{"compound": "ferroelectric orthorhombic hafnia", "system": "substitutional Y on the Hf site (Y_Hf), charge 0, spin 1/2, about C1 symmetry, nucleus: Hf with 7 O at 2.05 to 2.20 Å, 3.18 Å from the atom with the most spin", "method": "DD-PBE0 on HSE06 geometries", "remark": "a lower, rearranged state exists; the defect's images may have set the spin's place; the electron may be partly the host's own", "∫(ρ↑ − ρ↓) dV over the atom's Voronoi cell [electrons]": -0.006}
{"compound": "m-zirconium dioxide", "system": "Hf–Cl defect pair (Hf_Zr–Cl_O), charge 0, spin 1/2, on the O site with 3 Zr at a mean 2.09 Å, about C1 symmetry, nucleus: Zr with 7 O at 2.03 to 2.32 Å, 4.02 Å from the atom with the most spin", "method": "PBEsol on HSE06 geometries", "∫(ρ↑ − ρ↓) dV over the atom's Voronoi cell [electrons]": 0.035}
{"compound": "alpha-Al2O3", "space_group": "R-3c", "system": "Cr on Al's site, charge +2, spin 1/2, about C1 symmetry, nucleus: O with 1 Cr at 1.68 Å and 3 Al at 1.99 to 2.23 Å, 1.68 Å from the atom with the most spin", "method": "r2SCAN on HSE06 geometries", "∫(ρ↑ − ρ↓) dV over the atom's Voronoi cell [electrons]": -0.091}
{"compound": "cubic yttria", "system": "substitutional Sn on the Y site (Sn_Y), charge 0, spin 1/2, on the Y site with 6 O at a mean 2.28 Å, about S6 symmetry, nucleus: Y with 6 O at 2.25 to 2.33 Å, 4.0 Å from the atom with the most spin, mean of 6 alike", "method": "DD-PBE0 on HSE06 geometries", "remark": "this charge is never the stable one", "∫(ρ↑ − ρ↓) dV over the atom's Voronoi cell [electrons]": 0.004}
{"compound": "4H-SiC", "space_group": "P63mc", "system": "Sc on Si's site next to Sc on Si's site, 4H polytype, charge -1, spin 1/2, on the quasi-cubic site of Si and the quasi-cubic site of Si, about C1 symmetry, nucleus: C with 4 Si at 1.89 to 1.92 Å, 3.02 Å from the atom with the most spin", "method": "r2SCAN on HSE06 geometries", "∫(ρ↑ − ρ↓) dV over the atom's Voronoi cell [electrons]": 0.033}
{"compound": "diamond cubic silicon", "space_group": "Fd-3m, cubic", "system": "Cu–Ge defect pair (Cu_i–Ge_Si), charge 0, spin 1/2, about C2v symmetry, nucleus: Si with 4 Si at 2.36 Å, 4.71 Å from the atom with the most spin, mean of 2 alike", "method": "PBEsol on HSE06 geometries", "remark": "probably depends on the cell's size", "∫(ρ↑ − ρ↓) dV over the atom's Voronoi cell [electrons]": 0.005}
{"compound": "HZO", "space_group": "Pc, monoclinic", "system": "N–C defect pair (N_O–C_O), polar orthorhombic phase, Hf and Zr in alternate (001) planes, charge 0, spin 1/2, on the O site with 2 Hf and 2 Zr at a mean 2.19 Å and the O site with 2 Hf and 2 Zr at a mean 2.19 Å, about C1 symmetry, nucleus: Hf with 6 O at 2.03 to 2.39 Å and 1 C at 2.60 Å, 2.6 Å from the atom with the most spin", "method": "HSE06", "∫(ρ↑ − ρ↓) dV over the atom's Voronoi cell [electrons]": 0.048, "PAW-sphere s spin population of the atom [electrons]": 0.001, "Np↑ − Np↓ in the atom's PAW sphere [electrons]": 0.003, "Nd↑ − Nd↓ in the atom's PAW sphere [electrons]": 0.030}
{"compound": "hexagonal La2O3", "space_group": "P-3m1", "system": "Hf on La's site next to N on O's site, charge +1, spin 1/2, on the O site with 6 La at a mean 2.73 Å, about C1 symmetry, nucleus: Hf with 5 O at 2.04 to 2.19 Å and 1 N at 2.32 Å, part of the defect, 2.32 Å from the atom with the most spin", "method": "r2SCAN on HSE06 geometries", "remark": "this charge is never the stable one", "∫(ρ↑ − ρ↓) dV over the atom's Voronoi cell [electrons]": -0.013}
{"compound": "β-silicon nitride", "system": "substitutional Pd on the Si site (Pd_Si), charge -2, spin 1, about Cs symmetry, nucleus: Pd with 4 N at 2.03 to 2.06 Å, part of the defect and with the most spin", "method": "PBEsol on HSE06 geometries", "∫(ρ↑ − ρ↓) dV over the atom's Voronoi cell [electrons]": 1.089}
{"compound": "zinc blende gallium phosphide", "space_group": "F-43m, cubic", "system": "substitutional Ta on the Ga site (Ta_Ga), charge 0, spin 1, about Td symmetry, nucleus: Ga with 4 P at 2.35 to 2.37 Å, 3.89 Å from the atom with the most spin, mean of 12 alike", "method": "DD-PBE0 on HSE06 geometries", "∫(ρ↑ − ρ↓) dV over the atom's Voronoi cell [electrons]": 0.024}